{"formula": "ring → chain transition of a C6 cluster adsorbed on the silicon-terminated (10-12) face of TaSi2", "case": "chain-C6: a chain of bare carbon atoms, ring-C6: a ring of bare carbon atoms", "xc": "RPBE//rev-vdW-DF2", "remark": "the surface itself rearranges", "activation barrier from the adsorbed reactant [eV]": 0.63}